DFT results

Sc6Ge2SbS3 [C2/m] / r2SCAN meta-GGA / absorption of a small sphere in water (400 to 700 nm): 17 μm²/μm³ / absorption of a small sphere in water (700 to 1350 nm): 6.5 μm²/μm³
La4AsTe2S [P2/m] / r2SCAN+rVV10 / reflectance (450 nm): 24 % / reflectance (550 nm): 20 % / reflectance (633 nm): 12 % / reflectance (650 nm): 11 %